Calculated properties

| Formula | Space group | System | Functional | Result |
|---|---|---|---|---|
| AgP2VSe6 | C2, no. 5 | two-dimensional crystal, 2 layers | r2SCAN+D3(BJ) | total magnetic moment per atom 0.20 Bohr magnetons per atom |
| MgPbSSe | R3m | - | PET-OMat-S (machine-learned potential) | shear modulus (VRH average) 29.34 GPa; E_VRH 74.86 GPa; C11 87.97 GPa; C12 36.13 GPa; C13 38.95 GPa; C33 97.28 GPa |
| Hf3S2Se2Te2 | C2/m | sheet, 1 layer | PBE+D3(BJ) | formation energy -1.17 eV atom⁻¹ |
| MgCdZnTe3 (10-10) surface | P63mc, no. 186 | 11.6 Å film | LDA | theoretical lowest direct bandgap 1.485 eV |
| Ta3NbV2N6 | P3, no. 143 | - | PET-OMAD-S (machine-learned potential) | mean atomic volume 10.6 Å³/atom |
| B2 MnPd | Pm-3m | neutral Pd vacancy, 32-atom cell | PBE | mean outward NN displacement Δr around the defect -0.106 Å; max. displacement of host atoms 0.106 Å |
| HfTiSn2O8 | P3m1, no. 156 | - | PBEsol | mean atomic volume 28.0 Å³/atom |
| wurtzite ZnS | P63mc | (10-10) surface, 16.2 Å film | LDA | surface energy σ 0.60 J m⁻² |